Calculated properties

ordered Ga₀.₆Al₀.₄N [P3m1, no. 156] by r²SCAN → net moment 0.0 μB/atom
RuTe₂ [Pa3̄, no. 205] by r²SCAN → net moment 0.0 μB/atom